DFT results

crystal	case	functional	remark	result
amorphous indium-zinc oxide (1:2 In:Zn)	Zn atom (neighbours O at 1.96, 1.99, 2.01 and 2.09 Å; nearest metal Zn at 3.03 Å), quenched, defect-free, sample ID 1	HSE06 ΔSCF on r²SCAN geometries	not checked against measurements; a learned potential made the glass	core-level Zn 2p binding-energy shift (relative to its element's mean in the defect-free film) 0.07 eV
interstitial H in amorphous In-Zn oxide (In:Zn = 5:1)	174-atom sample no. 5	r2SCAN	a learned potential made the glass; the activation energy is too high, to judge by measurements	long-range migration barrier from the deepest site (charge +1) 1.43 eV
Mo(110) with 0.9 F per nm² on its terrace	etch step *MoOF3 + *F → MoOF4(g) (the Mo is an adatom, and takes F from the terrace), 1.12 nm² cell	rev-vdW-DF2//r²SCAN+rVV10	not checked against measurements; other bonds change too	reaction energy (to the separated products) 4.09 eV; reaction energy (to the adsorbed products, before desorption) -0.12 eV; desorption energy of the gaseous product 4.22 eV; desorption energy of the gaseous product (from its lowest adsorbed form found) 3.61 eV
amorphous gallium-zinc oxide (5:1 Ga:Zn)	Ga atom (bonded to 4 O and 1 H; to 4 O without the defect; 1.99 Å from the defect) at interstitial H (charge -1; as H on metal; nearest metals Ga at 1.7 Å, Ga at 2.0 Å, Ga at 2.2 Å, Ga at 2.7 Å and Ga at 2.9 Å)	HSE06 on r²SCAN geometries	such values missed their lab check; a learned potential made the glass; usually not the lowest form at this charge; the sign means little, as η is near 1	quadrupole coupling C_Q of ⁷¹Ga -14.1 MHz
non-crystalline In–Ga–Zn oxide with [In]:[Ga]:[Zn] = 4:2:3	Zn atom (bonded to 5 O; 3.67 Å from the defect) at an O vacancy holding one H (charge +1; as H on metal; the missing O was bonded to 1 In, 1 Ga and 2 Zn; nearest metals Zn at 1.9 Å, Zn at 2.0 Å, Ga at 2.9 Å, Ga at 3.0 Å and In at 3.7 Å)	r2SCAN	not checked against measurements; a learned potential made the glass; includes a lasting rearrangement of the glass; without the cell's charged background, about 0.2 eV higher per unit of positive charge; with the core hole its sign may differ	initial-state Zn 1s binding-energy shift (relative to its element's mean in the defect-free film) -0.01 eV; initial-state Zn 1s binding-energy shift (relative to the same atom without the defect) -0.10 eV
process e⁻ + FeI(CO)4 → FeI(CO)3⁻ + CO (DEA, gas phase)	-	r²SCAN-D4//ωB97X-D3(BJ)	not checked against measurements; the double hybrid and the other functionals disagree; a ground state's spin is unsure	thermochemical threshold energy at 0 K -1.59 eV
amorphous gallium-zinc oxide (1:2 Ga:Zn)	O atom (bonded to 2 Ga and 1 Zn; 3.49 Å from the defect) at an O vacancy (charge +2; the missing O was bonded to 4 Zn; nearest metals Zn at 2.2 Å, Zn at 2.6 Å, Zn at 3.0 Å, Ga at 3.1 Å and Zn at 3.2 Å)	r2SCAN	such values missed their lab check; a learned potential made the glass; the sign means little, as η is near 1	quadrupole coupling C_Q of ¹⁷O -3.83 MHz; field-gradient asymmetry η 0.97
gas-phase dissociative ionization e⁻ + Hacnac → CH3NHC(CH)CH3 + CH3CO⁺ + 2 e⁻	parent molecule: 4-methylamino-3-penten-2-one	ωB97M-V//ωB97X-D3(BJ)	-	thermochemical threshold energy at 0 K 11.53 eV
bare Ru(0001) slab	reaction Ru(EtCp)2 → C14H17Ru* + H* (by C-H scission; Ru(EtCp)2 = bis(ethylcyclopentadienyl)ruthenium) at a full inhibitor layer of butanal (bound by butanal → C4H7O* + ½ H2; 3.8 per nm²), supercell area 1.57 nm², p_gas = 10 Pa	transition-state theory on rev-vdW-DF2//r²SCAN+rVV10	not checked against measurements; assumes that the H is carried off; the inhibitors move aside, over an unknown barrier; with estimated vibrations	log10 of the net rate per site in s⁻¹, ignoring competing reactions (150 °C) -10.0; log10 of the net rate per site in s⁻¹, ignoring competing reactions (250 °C) -8.4; log10 of the net rate per site in s⁻¹, ignoring competing reactions (350 °C) -7.3
amorphous In-Ga-Zn oxide (In:Ga:Zn = 4:1:1)	In atom (bonded to 5 O; 3.23 Å from the defect) at interstitial H (charge -1; as H on metal; nearest metals In at 1.8 Å, In at 2.1 Å, Zn at 2.2 Å, Zn at 2.8 Å and Ga at 3.0 Å)	HSE06 on r²SCAN geometries	such values missed their lab check, which had only other elements; a learned potential made the glass; the structure isn't a minimum in HSE06; usually not the lowest form at this charge; the sign means little, as η is near 1	quadrupole coupling C_Q of ¹¹⁵In 173 MHz
the gas-phase dissociative ionization e⁻ + MoCpF → MoCp⁺ + F + 2 e⁻	-	CCSD(T)//ωB97X-D3(BJ)	not checked against measurements; some of this molecule's thresholds have a large triples correction	thermochemical threshold energy at 0 K 12.35 eV
alpha-Al2O3	substitutional silver on the aluminum site, energetically preferred configuration in each charge state	DD-r²SCAN	not checked against measurements	relaxation volume (charge 0) 8.8 Å³